Simulation summary

With PBEsol+SOC, we obtain for the (100) surface of TbAgTe2 (space group P-421m) (3.5 Å film) (remark: not the ground state) a magnetic moment of 1.5 Bohr magnetons per atom.
Calculations on an ultrathin sheet of AuCoF₆ (space group P1̄, no. 2) (1 layer) with HSE yield a magnetic moment of 0.5 Bohr magnetons per atom.